Simulation summary

| Crystal | Space group | Method | Result |
|---|---|---|---|
| double perovskite Gd2ZnTiO6 | - | DFT-r2SCAN | valence-band separation Ev1 − Ev2 within the VBM spin channel 0.00 eV |
| RbHgMnBr5 | C2/c, monoclinic | r²SCAN+U+rVV10 | valence-band separation Ev1 − Ev2 within the VBM spin channel 0.00 eV |
| CsAgTcBr6 | P312 | r²SCAN+rVV10 | valence-band separation Ev1 − Ev2 within the VBM spin channel 0.00 eV |
| Cs2Pt3NpS6 | Fmmm, orthorhombic | r²SCAN+rVV10 | valence-band separation Ev1 − Ev2 within the VBM spin channel 0.00 eV |
| Mn2FeNbO6 | R3 | r²SCAN+U | valence-band separation Ev1 − Ev2 within the VBM spin channel 0.00 eV |
| Cs4UGe8O20 | P2_1/c, monoclinic | r²SCAN+U | valence-band separation Ev1 − Ev2 within the VBM spin channel 0.00 eV; energy separation between the spin-up and spin-down valence-band maxima 2.38 eV |
| Rb3Sr2PtO6 | C2/m, monoclinic | DFT-r2SCAN | valence-band separation Ev1 − Ev2 within the VBM spin channel 0.05 eV |
| Cu3Nb2O8 | P-1, triclinic | DFT-r2SCAN | valence-band separation Ev1 − Ev2 within the VBM spin channel 0.06 eV |
| NaFe(PO4)F | C2/c, monoclinic | r²SCAN+U | valence-band separation Ev1 − Ev2 within the VBM spin channel 0.25 eV |
| Na2AgP2O7 | C2/c, monoclinic | DFT-r2SCAN | valence-band separation Ev1 − Ev2 within the VBM spin channel 0.70 eV |
| LiUN2 | I41/amd | DFT-r2SCAN | valence-band separation Ev1 − Ev2 within the VBM spin channel 1.90 eV |
| double perovskite Ca2FeSbO6 | - | r²SCAN+U | valence-band separation Ev1 − Ev2 within the VBM spin channel 0.13 eV |
| Cu3Sb(PO4)4 | Pm, monoclinic | DFT-r2SCAN | valence-band separation Ev1 − Ev2 within the VBM spin channel 0.47 eV |
| Na2USnSe4 | P2/m, monoclinic | r²SCAN+rVV10 | valence-band separation Ev1 − Ev2 within the VBM spin channel 0.03 eV |
| Sr3Mn2O6 | I4/mmm, tetragonal | r²SCAN+U | valence-band separation Ev1 − Ev2 within the VBM spin channel 0.00 eV |
| Na3NiGa2O6 | C2/m, monoclinic | r²SCAN+U | valence-band separation Ev1 − Ev2 within the VBM spin channel 0.76 eV |
| CaCoRuO6 | P312 | r²SCAN+U | valence-band separation Ev1 − Ev2 within the VBM spin channel 0.20 eV |
| Ba3PuRe2N8 | P-3m1, trigonal | DFT-r2SCAN | valence-band separation Ev1 − Ev2 within the VBM spin channel 0.03 eV |
| InCr5S8 | C2/m, monoclinic | DFT-r2SCAN | valence-band separation Ev1 − Ev2 within the VBM spin channel 0.19 eV |
| Na2VCl4 | Cmmm, orthorhombic | r²SCAN+U | valence-band separation Ev1 − Ev2 within the VBM spin channel 0.00 eV |
| Tl2TaCl4F2 | C2/m, monoclinic | r²SCAN+rVV10 | valence-band separation Ev1 − Ev2 within the VBM spin channel 2.51 eV |
| K4CeY3Se8 | R-3m, rhombohedral | r²SCAN+rVV10 | valence-band separation Ev1 − Ev2 within the VBM spin channel 1.51 eV; energy separation between the spin-up and spin-down valence-band maxima 1.48 eV |
| U3O8 | Ama2, orthorhombic | r²SCAN+U | valence-band separation Ev1 − Ev2 within the VBM spin channel 0.00 eV; energy separation between the spin-up and spin-down valence-band maxima 0.20 eV |
| Sr3VSi2O8 | P-3m1, trigonal | r²SCAN+U | valence-band separation Ev1 − Ev2 within the VBM spin channel 0.04 eV |